Simulation summary

- tetragonal intermetallic SrLaMg2Co [P4/mmm]: DFT (r2SCAN) antiferromagnetic ordering temperature 154 K, magnetic transition temperature (MFA) 201 K, Weiss temperature -109 K, width of the magnon spectrum 255 meV, spin-wave velocity vsw (maximum) 110 km/s
- tetragonal intermetallic V4FeRu [P4/mmm]: DFT (r2SCAN) interband part of Im ε(ω) at a photon energy of 0.5 eV 62, interband part of Im ε(ω) at a photon energy of 0.75 eV 66, interband part of Im ε(ω) at a photon energy of 1 eV 53, interband part of Im ε(ω) at a photon energy of 1.25 eV 36, interband part of Im ε(ω) at a photon energy of 1.5 eV 33, interband part of Im ε(ω) at a photon energy of 2 eV 34
- Am2O3 [P-3m1]: DFT (r2SCAN) magnitude of the Am spin magnetic moment with spin-orbit coupling 5.18 μ_B
- TlCu2MoCl8 [P-1]: r2SCAN+U+rVV10 mean Bader atomic volume of thallium 31.7 Å³, mean Bader atomic volume of copper 13.2 Å³, mean Bader atomic volume of molybdenum 12.5 Å³, mean Bader atomic volume of chlorine 27.8 Å³
- orthorhombic manganese iron silicide MnFeSi [Pnma]: DFT (r2SCAN) intraband plasma frequency 3.17 eV, Fermi velocity vF (rms) 4.15 ×10⁵ m/s, resistivity–mean free path product (ρλ) 23.5 ×10⁻¹⁶ Ω m², lowest plasma frequency ωp 2.85 eV, maximum plasma energy ħω_p 3.54 eV, best-axis ρλ 20.8 ×10⁻¹⁶ Ω m²
- orthorhombic yttrium aluminum oxide YAlO3 [Cmcm]: DFT (r2SCAN) hole effective mass along [001] 1.1 m₀, effective hole mass parallel to b 1.6 m₀, hole effective mass along the a axis 1.9 m₀
- FrCeZnSe3 [Cmcm]: r2SCAN+rVV10 band center ε_4p − E_VBM of occupied Se states -2.90 eV
- triclinic C12H20MgN2 [P-1]: r2SCAN+rVV10 n-type DOS effective mass 6.3 m₀, Nc at room temperature 4e+20 cm⁻³, energy of the next conduction band above the lowest one 0.07 eV, valence-band hole effective mass 13 m₀, hole DOS mass mdh 8.8 m₀, effective density of states at the valence band edge at room temperature 6.6e+20 cm⁻³
- orthorhombic ordered Hg0.5Zn0.5S [Pnma]: r2SCAN+rVV10 calculated band gap 1.18 eV
- tetragonal intermetallic SrIrSn5 [P4/mmm]: DFT (r2SCAN) Fermi-level density of states 0.30 per eV per atom
- hexagonal strontium gallium oxide SrGa12O19 [P63mc]: DFT (r2SCAN) shear modulus G 83.0 GPa, elastic modulus (E) 217 GPa, Poisson's ratio 0.31, density ρ 6.14 g/cm^3, hydrostatic bulk modulus 184 GPa, universal anisotropy index A^U 0.18
- Ca3Zr2TaN6 [C2/m]: DFT (r2SCAN) formation energy from the elements -1.67 eV per atom